Computed values

alpha-aluminum(III) oxide, Ir$_{\mathrm{i}}$ center, charge +2, spin 1/2, about Ci symmetry, nucleus: Al with 6 O at 1.81 to 2.09 Å, 2.87 Å from the atom with the most spin, mean of 2 alike by HSE06 => quadrupole coupling constant C$_{Q}$(²⁷Al) 2.88 MHz, quadrupole asymmetry parameter 0.60, Voronoi atomic spin population ρ -0.001 electrons, site-projected net spin of p character (PAW sphere) -0.001 electrons, N$_{d}$↑ − N$_{d}$↓ in the atom's PAW sphere -0.001 electrons
Al(CH$_{3}$)$_{3}$* ⟶ Al(CH$_{3}$)$_{2}$* + CH$_{3}$* on Al/Sc-terminated Al$_{3}$Sc(111) with an I areal density of 5.2 atoms per nm², surface cell area 1.16 nm² by harmonic transition-state theory on optB88-vdW//rev-vdW-DF2 (remark: the same calculation in rev-vdW-DF2 missed its lab check on clean surfaces' barriers; the layer rearranges into a higher form than its reference, and a lower one may exist) => log10(k$_{f}$/s⁻¹) at 200 °C 4.7, log10(k$_{f}$/s⁻¹) at 300 °C 5.7, log10(k$_{f}$/s⁻¹) at 400 °C 6.5, log10 of the reverse rate coefficient in s⁻¹ per surface site at 300 °C, for unit coverages of the reacting species 6.3, log10 γ (reaction probability per gas-phase collision with the surface, no blocking by the layer, 300 °C) -6.2
amorphous InGaZnO$_{4}$ with an areal OH density of 6.9 groups/nm², reaction O-H* + O-SiH2I* → (O)2SiH2* + HI (later ligand exchange; following O-H* + SiH2I2 → O-SiH2I* + HI; the grafted Si is bonded to one O of the surface), 1.16 nm² surface cell by r2SCAN+rVV10 (remark: this method missed its lab check on barriers; one patch of a glass that a learned potential made; the forward barrier counts from a state in which a bond has already changed; the saddle may be that of another motion) => E$_{a}$ from an intermediate 0.61 eV, reverse activation energy from an intermediate 1.07 eV, maximum uphill energy along the full pathway through desorption, from any state to any later one 0.99 eV
4H-carborundum, Au$_{\mathrm{i}}$ center, 4H polytype, charge 0, spin 1/2, about C1 symmetry, nucleus: C with 3 Si at 1.81 to 1.90 Å and 1 Au at 2.01 Å, 2.43 Å from the atom with the most spin by HSE06 (remark: this charge is never the stable one) => principal ¹³C hyperfine coupling constant of smallest magnitude 16.1 MHz, ¹³C hyperfine tensor eigenvalue with the second-largest absolute value 16.7 MHz, A(¹³C) principal value (largest in magnitude) 38.5 MHz, core-polarization correction to the ¹³C Fermi-contact hyperfine coupling -7.69 MHz
oxygen-vacancy–fluorine complex near the interface of an amorphous La$_{2}$O$_{3}$ film on amorphous SiO$_{2}$, 1.8 Å into the a-La$_{2}$O$_{3}$ from interface 1 by HISS (remark: one site in one model; the defect moves or rebonds away from this site; a lower structure may be missing; includes a wider rearrangement of the stack; not checked against measurements) => energy gain on capture of a free F atom (positive if bound) without change of the charge state +2 3.66 eV, F binding energy with E$_{F}$ at midgap of a-La$_{2}$O$_{3}$ (free-atom reference, positive = bound) 5.10 eV
bare Ni(111) substrate, ordered monolayer of the phosphonic acid C6H7O3P (R-PO(OH)2 → RPO3H* + ½ H2, R = phenyl), molecular coverage 3.21 nm⁻², 1 per periodic cell by optB88-vdW on rev-vdW-DF2 geometries (remark: not checked against measurements) => monolayer formation energy per molecule from the uncoated substrate and the vapor (negative values favorable) -1.95 eV
Si$_{2}$N$_{2}$O with an amorphous structure, reaction Si-N + H2S → Si-SH + H-N of one molecule with one Si-N bond, at a 1.87 Å bond chosen for low transition-state and product energies, attacked Si: 1 O + 3 N, leaving N: 3 Si at 89° and 153° to the bond by r2SCAN on r2SCAN+rVV10 geometries (remark: the same calculation in r2SCAN+rVV10 missed its lab check on reaction energies; a learned potential made the glass) => energy of reaction from the separated gas molecule and glass, negative when energetically favored -0.36 eV
amorphous Ga-Zn oxide (Ga:Zn = 5:1), Ga atom (bonded to 5 O; 3.54 Å from the defect) at an O vacancy holding two H (charge 0; as two H on metals; the missing O was bonded to 3 Ga; nearest metals Ga at 1.8 Å, Ga at 2.1 Å, Ga at 2.2 Å, Ga at 3.1 Å and Zn at 3.4 Å) by r2SCAN (remark: not checked against measurements; a learned potential made the glass; with the core hole its sign may differ) => Ga 1s binding energy shift without final-state effects, relative to the Ga average in the defect-free film -0.15 eV, initial-state gallium 1s core-electron binding energy minus that of the same atom without the defect 0.08 eV
bilayer of GaSe-type GaInS2 (S-In-Ga-S from the bottom) on SnSe2 sliding from AbC AbbA to AbC BccB stacking, stacking written from the bottom layer up, anion sites capitalized, lattice mismatch fully accommodated by strain by LDA (remark: not checked against measurements; the LDA lacks long-range dispersion) => interlayer binding energy (in AbC AbbA stacking) 10.53 meV/Å²
intermediate species in the gas-phase formation of Ru(SiClF₂)Cl(CO)₃ from RuCl₂(CO)₃ and SiF₂ via insertion, spin multiplicity 1, containing both the breaking and the forming bonds by ωB97X-D3(BJ) => S − S(separated reactants) at 298 K and 1 bar -176.6 J/(mol K), q$_{Hirshfeld}$ (first reactant fragment) -0.01 e
regular Si-Si bond with added H and F near the interface of nitrided SiO2 on Si(001), 1.2 Å from interface 1 on the Si side by HISS (remark: one site in one model; not checked against measurements) => fixed-charge (q = 0) binding energy relative to free H and F atoms, positive if bound 7.06 eV, binding energy (positive if bound) relative to a free H atom and a free F atom (Fermi level at the VBM of Si) 7.06 eV, binding energy (positive if bound) relative to a free H atom and a free F atom (Fermi level at mid-gap of Si) 7.06 eV, binding energy (positive if bound) relative to a free H atom and a free F atom (Fermi level at the CBM of Si) 7.06 eV
bare Ge(100), with buckled dimers (p(2×2)), N atom (in C2H6N; bonded to 2 C, and to Ge of the surface) of reacted Ta(NMe2)5 (split into C8H24N4Ta (on Ge) and C2H6N (on Ge)), coverage 0.78 per nm² by PBEsol ΔSCF on r2SCAN+rVV10 geometries (remark: not checked against measurements; other products may be lower) => N 1s core-level shift vs. N bonded to 2 C and Ta in gas-phase Ta(NMe2)5, averaged over 5 such atoms -0.42 eV
amorphous Ga-Zn oxide (Ga:Zn = 1:1), O atom (neighbours Ga at 1.88 Å (which has 4 O), Ga at 1.88 Å (4 O), Ga at 1.97 Å (5 O)), defect-free, quenched sample 5, 1 eV broadening, energy scale calibrated to ZnO's measured peak by LAK with a full core hole on r2SCAN geometries (remark: not checked against measurements; a learned potential made the glass) => oxygen K-shell absorption cross-section σ at the spectrum's only peak 1.49 Mb
β-gallium sesquioxide, Mg$_{\mathrm{Ga}}$-C$_{\mathrm{O}}$ associate, charge 0, spin 1/2, on the O site with 3 Ga at a mean 1.91 Å and the Ga site with 6 O at a mean 2.00 Å, about C1 symmetry, nucleus: O with 3 Ga at 1.82 to 2.00 Å, 2.74 Å from the atom with the most spin by r2SCAN on HSE06 geometries => ¹⁷O quadrupolar coupling constant C$_{Q}$ 4.54 MHz, Voronoi atomic spin population ρ 0.029 electrons
Si$_{0.5}$Ge$_{0.5}$(100) in which every dimer has its Si capped by OH and its Ge by H, on alternate sides of the row, etch step (*GeH)(*Si)2Si(OH) + HF(g) → (*GeH)(*Si)SiF(OH) + *SiH (HF breaking the Si-Si back bond), r(Si–O) 1.66 Å, r(Si–Si) 2.35 and 2.37 Å, r(Si–Ge) 2.47 Å in the initial state, 1.22 nm² cell by transition-state theory on ωB97M-V//r2SCAN+rVV10 with a CCSD(T) cluster correction (remark: r2SCAN+rVV10 missed its lab check on barriers; one random arrangement of the alloy) => log10 r (r in s⁻¹ per free site) from the gas phase at 1 Torr, 25 °C -19.1, log10 r (r in s⁻¹ per free site) from the gas phase at 1 Torr, 250 °C -9.7, log10 r (r in s⁻¹ per free site) from the gas phase at 1 Torr, 600 °C -4.6, log10 of the surface reaction rate constant in s⁻¹ at 25 °C, from the adsorbed state -19.0, log10 of the surface reaction rate constant in s⁻¹ at 250 °C, from the adsorbed state -5.4, log10 of the surface reaction rate constant in s⁻¹ at 600 °C, from the adsorbed state 1.9
OH-terminated bixbyite In$_{2}$O$_{3}$(111) with a bridging OH density of 3.4 nm⁻², surface O atom (bonded to 3 In, and to In of the adsorbate; 0.4 Å below the adsorbate-free surface's top heavy atom) beside the adsorbed product of the step O-H* + InMe3 → O-InMe2* + CH4, adsorbed at an areal density of 0.56/nm² by PBEsol ΔSCF on r2SCAN+rVV10 geometries (remark: its lab check passed, but had no case like this; the product may have lower forms) => binding energy E$_{b}$ of the oxygen 1s level with respect to the vacuum level of the surface without adsorbates (calibrated to one measured line) 534.20 eV, ΔBE(O 1s) vs. the substrate peak 0.14 eV
β-Si3N4(0001) with 6.0 NH2 and 6.0 NH per nm², band of the twist of CH2 bonded to C and N (mixed with the rock of CH3 bonded to C; one mode per cell) at the reacting site after the step N-Hf(NH2)(NEtMe)2* + NH3 → N-Hf(NH2)2(NEtMe)* + HNEtMe (earlier: Hf(NEtMe)4 binds at N-H and loses NEtMe as HNEtMe, then NH3 replaces the grafted group's NEtMe with NH2, releasing HNEtMe), 1.5 nm² cell by rev-vdW-DF2 (remark: such values missed their lab check in r2SCAN+rVV10; the product may have lower forms) => ν̃_harm 1251 1/cm
hydroxylated α-cristobalite SiO$_{2}$(101) (single silanols, 4.9 OH/nm²), band of the O-H stretch of hydrogen-bonded OH bonded to Si (the higher in wavenumber of 2 such; one mode per cell) at the reacting site after the step Ge-O-H* + HfCl4 → Ge-O-HfCl3* + HCl (earlier: GeCl4 binds at O-H and loses Cl as HCl, then H2O replaces the grafted group's Cl with OH, releasing HCl (three times)), cell area 1.6 nm² by PBEsol (remark: the product may have lower forms) => mean bond distance of the stretching bonds 0.994 angstrom
amorphous In-Ga-Zn-O (In:Ga:Zn = 1:2:1), O atom (bonded to 3 Ga; 3.02 Å from the defect) at an O vacancy (charge +2; the missing O was bonded to 1 In and 2 Ga; nearest metals Ga at 2.1 Å, Ga at 2.3 Å, In at 3.2 Å, In at 3.4 Å and Ga at 3.5 Å) by LAK on r2SCAN geometries (remark: such values missed their lab check; a learned potential made the glass; the structure isn't a minimum in HSE06; includes a lasting rearrangement of the glass) => ¹⁷O NMR quadrupolar coupling parameter C_Q 4.62 MHz
TiN(100) with each replaced N exchanged for 2 O, 1.4 per nm², starting from the bare surface, recoil ejection of TiO from the surface, TiO with its shared ligands kicked outward normal to the surface, its Ti bonded to 4 surface N atoms and its O atoms making 4 bonds to surface Ti, Ti 2.24 Å under the uppermost atom, 0.71 nm², 0 K by r2SCAN => pre-kick mean Ti-N bond length to the surface 2.05 angstrom, pre-kick mean O-Ti bond length to the surface 2.20 angstrom, d(Ti-O) within the group, prior to the kick 2.21 angstrom, initial net Bader charge of the group 0.43 e, net atomic charge from Bader analysis of the Ti atom about to be kicked 1.82 e, average Bader charge on the bonded N neighbours prior to recoil -1.73 e
AlN(10$\bar{1}$0) facet whose top Al atoms each carry one OH and whose top N atoms each carry one H, etch step *Al + *OH + HI(g) → *Al-I + H2O(g) (HI turning OH into H2O), 0.93 nm² surface cell by r2SCAN+rVV10 (remark: the surface is metastable, as it has a lower form) => pre-reaction highest occupied energy level of the slab with respect to vacuum -6.95 eV, vacuum-referenced lowest unoccupied eigenvalue of the slab prior to the step -1.85 eV, vacuum-referenced energy of the slab's highest occupied state after reaction and desorption of any volatile product -6.84 eV, vacuum-referenced energy of the slab's lowest unoccupied state after reaction and desorption of any volatile product -2.19 eV
Ga_Al near the Al$_{2}$O$_{3}$/GaN(0001) interface, 4.8 Å deep in a-Al$_{2}$O$_{3}$ on Ga-face GaN (0001), interface 1, 4 O neighbours by r2SCAN (remark: one site in one model; one charge is only metastable; the glass itself may hold the carrier; the same calculation in HSE06 missed its lab check) => 0/-1 CTL relative to the GaN VBM 3.24 eV, 0/-2 CTL relative to the GaN VBM 2.87 eV
clean rutile TiO$_{2}$(110), surface Ti atom (bonded to 5 O, and to Cl of the adsorbate; 1.3 Å below the adsorbate-free surface's top heavy atom; one of 3 alike) beside the adsorbed product of the step TiCl4 → TiCl3* + Cl*, adsorbed at an areal density of 0.87/nm² by HSE06 ΔSCF on r2SCAN+rVV10 geometries (remark: its lab check passed, but had no case like this; the product may have lower forms; less sure, as electrons probably drifted into a level that the hole pulls down; less sure for a transition metal in a compound) => ΔBE(Ti 2p3/2) vs. the substrate peak 0.17 eV
AbbA BccB-to-AbbA CaaC sliding transition of a parallel GaSe-type GaTe bilayer, registry given bottom first, anions in caps by optB86b-vdW (remark: not checked against measurements; sensitive to the choice of valence shells) => shear domain wall energy (Frenkel-Kontorova model) 0.716 eV/nm, energy per unit length of a tensile strain soliton (FK model) 1.148 eV/nm, width of a tensile domain wall in the Frenkel–Kontorova model 6.07 nm
amorphous In-Ga-Zn oxide (In:Ga:Zn = 3:2:1), O atom (bonded to 2 In and 2 Ga; 3.27 Å from the defect) at an O vacancy holding one H (charge +1; as H on metal; the missing O was bonded to 1 In, 1 Ga and 1 Zn; nearest metals Ga at 1.7 Å, In at 2.0 Å, Zn at 3.2 Å, Ga at 3.2 Å and In at 3.7 Å) by HSE06 on r2SCAN geometries (remark: such values missed their lab check; a learned potential made the glass; includes a lasting rearrangement of the glass; the sign means little, as η is near 1) => ¹⁷O NMR quadrupolar coupling parameter C_Q 3.65 MHz
O vacancy near the amorphous ZrO$_{2}$/amorphous SiO$_{2}$ interface, distance to interface 2 = 5.6 Å, in a-SiO$_{2}$, Si coordination number 2, E$_{F}$ − E$_{VBM}$(a-ZrO$_{2}$) = 0, μ from the O$_{2}$ molecule by HISS (remark: one site in one model; includes a wider rearrangement of the stack; not converged with the cell's size; not checked against measurements) => formation energy of the defect with charge q = +2 -1.05 eV
a-In-Zn-O (cation ratio In:Zn = 1:2), O atom (bonded to 1 In and 3 Zn; 3.50 Å from the defect) at an O vacancy holding one H (charge -1; as H on metal; the missing O was bonded to 4 Zn; nearest metals Zn at 1.6 Å, Zn at 1.6 Å, Zn at 1.8 Å, Zn at 2.1 Å and Zn at 3.3 Å) by r2SCAN (remark: such values missed their lab check; a learned potential made the glass; it may ionize in a larger cell; metals trap two of the electrons, and in HSE06 such forms are almost never as stable as charge +1) => ¹⁷O NMR quadrupolar coupling parameter C_Q 1.48 MHz, η (EFG) 0.82
Ag segregant at the Ta-terminated Rh(111)/WC-type TaN(0001) coincidence interface, solute coverage 1 atom per 1.00 nm², 16:13 coincidence cell, 13.9° rotation, TaN strained 1.5% and 1.5% by r2SCAN (remark: not checked against measurements; an idealized interface, with no sites tried inside the TaN) => E$_{seg}$,min (from a bulk Rh substitutional site, negative if bound) -0.38 eV
GaF3(01-12) with one added GaF3 unit, reaction Ga(OCH3)3* → Ga(OCH3)3(g) at the added Ga atom (originally bonded to 6 F), 2.01 nm² cell by HSE06-D3(BJ)//r2SCAN+rVV10 (remark: not checked against measurements) => ΔE$_{des}$ of the etch product 4.03 eV
amorphous Al2O3 between TiN(001) electrodes, added N atom (bonded to 3 Al at 1.81 to 1.90 Å and 1 Ti at 2.06 Å; 2.1 Å into the amorphous Al2O3 from the electrode's outer plane) at N on O's site (2.1 Å into the amorphous Al2O3 from the electrode's outer plane) in a stack by r2SCAN ΔSCF (remark: atoms' shifts narrowly missed their lab check; one small model of the interface; the stack has a lower, rebuilt form) => N 1s BE (vs. E$_{F}$, calibrated to one measured line) 396.38 eV, N 1s core-electron binding energy (CEBE) minus its mean inside the electrode without the defect -0.75 eV
zinc-blende aluminum monophosphide (F$\bar{4}$3m), Sr$_{\mathrm{Al}}$ center by HSE06 (remark: not checked against measurements) => (0/1-) charge transition level above the VBM 0.97 eV, (0/1-) charge transition level below the CBM 1.32 eV
bare RuAl(110), ordered monolayer of the amine C10H6F17N (R-NH2 → RNH2*, R = 1H,1H,2H,2H-perfluorodecyl), 2.28 molecules per nm², 2 per cell by r2SCAN+rVV10 on rev-vdW-DF2 geometries (remark: this kind of calculation missed its lab check; r2SCAN+rVV10's magnetism here may be an artefact; such changes were mostly too negative) => work function difference (coated minus uncoated) -1.00 eV